- tetragonal Co₂LaB₂ [I4/mmm], +1.6% equibiaxial strain in (001), other strain components zero: LDA electronic DOS in a window of about ±0.2 eV centered on the Fermi energy 0.468 states/eV per atom, strain energy 8.465 meV/atom, mean in-plane stress σ∥ (positive = tensile) 6.357 GPa
- monoclinic WSnO₅ [Pm]: LDA (remark: doubtful: it includes the strain energy of another functional's geometry) enthalpy of formation -2.08 eV atom⁻¹
- trigonal Al₂InAs₃ [P3m1], ε_[0001] = +1.6%, uniaxial: PBEsol min. optical phonon freq. at Γ (imag. as negative) 47.56 cm-1
- monoclinic Zr₂PbBaO₆ [Cm]: MACE-MPA-0+D3(BJ) (machine-learned potential) (remark: doubtful) enthalpy of formation -3.05 eV atom⁻¹
- Sc3In2Al3N8 [Cm]: PBE direction-averaged hole mass mh (harmonic mean) 0.505 mₑ
- InGaBAs3 [P3m1]: SevenNet-0 (machine-learned potential) min. optical phonon freq. at Γ (imag. as negative) 41.63 cm-1
- orthorhombic Nb₂TaP₃ [Fdd2], biaxial ε∥ = +0.75%, (001) plane: PBEsol a 4.725 angstrom, cell parameter along the b axis 14.18 angstrom, c 11.20 angstrom, density 8.142 g/cm^3, ⟨dNN⟩ 2.517 angstrom, shortest P–neighbor distance in the first coordination shell 2.517 angstrom
- CoRu [P63/mmc]: r2SCAN (remark: doubtful) mean Fermi velocity ⟨vF⟩ 3.336 10⁵ m/s
- tetragonal Hf₂BiKS₆ [P4/mmm]: r2SCAN density 5.481 g/cm^3, ⟨dNN⟩ 2.647 angstrom, a 4.984 angstrom, c 9.723 angstrom, average distance from the S site to its 2 nearest neighbors 2.488 angstrom
- orthorhombic PbMnCa [Imm2]: PBE largest atomic spin magnetic moment 3.810 Bohr magnetons
- tetragonal Al₄ZnPd [I422]: PBE electronic DOS in a window of about ±0.2 eV centered on the Fermi energy 0.365 states/eV per atom
- gamma-Ge3N4 [Fd-3m]: r2SCAN (remark: doubtful: it includes the strain energy of another functional's geometry) total-energy difference E − E_I4̄3d 26.63 meV/atom